Simulation summary

Formula; Symmetry; Method; V/N [Å^3/atom]
Pb2HfTiO6; P4mm, no. 99; PET-OMat-S (machine-learned potential); 13.9